First-principles data

Formula & System & Method & Calculated energy band gap [eV] \\
\hline
MoSe2 & sheet & r²SCAN+SOC & 1.57 \\